According to r2SCAN+rVV10, MgAl2TeSe3 [P1] has a calculated smallest valence-to-conduction band separation at the same k-point of 2.85 eV and a calculated band gap in the presence of spin-orbit coupling of 2.72 eV.